transition-state theory on optB88-vdW//r2SCAN+rVV10 (no better than guessing on published processes) run on clean Mo(110) vs. amorphous HfO₂ with 6.7 OH/nm², initial uptake of MoO2Cl2 after the inhibitor 3-hexyne (100 Pa; a full layer wherever it stays), precursor partial pressure 10 Pa (remark: r2SCAN+rVV10 missed its lab check on sticking probabilities; first steps on ideal surfaces, not a film's selectivity; one patch of a glass that a learned potential made; this approach missed its lab check on selectivity; uptake on Mo(110) is rough) finished: log10 of the uptake rate ratio of Mo(110) to HfO₂ at 250 °C = -5.3, log10 of the uptake rate ratio of Mo(110) to HfO₂ at 400 °C = -5.2, log10 of the uptake rate ratio of Mo(110) to HfO₂ at 550 °C = -5.2